Mg6O5Se (C2/m) was studied in MACE-MPA-0 (machine-learned potential), where its volume equals 11 Å³/atom.
CoNi₃Pt₂Si₆ (P4mm) (+1% uniaxial strain along [110]) was studied in DFT (PBEsol), where its volume equals 12 Å³/atom.
Zn8Te3Se5 (Cm) was studied in r²SCAN+rVV10, where its volume equals 25 Å³/atom.
Ag₅CdZn₂ (I4/mmm) was studied in r2SCAN meta-GGA, where its volume equals 17 Å³/atom.